First-principles data

copper aluminum disulfide (110)/Mg3Nb6O11(11-20) interface; r2SCAN+rVV10 with HSE06 band edges; valence band offset (CuAlS2 relative to Mg3Nb6O11): -1.05 eV; conduction band offset (CuAlS2 relative to Mg3Nb6O11): 0.907 eV
Pmc21 AlInN2(010) [wurtzite (10-10)] on C2/c BiVO4(010); r2SCAN+rVV10 with HSE06 band edges; valence band offset (AlInN2 relative to BiVO4): 1.05 eV; conduction band offset (AlInN2 relative to BiVO4): 0.424 eV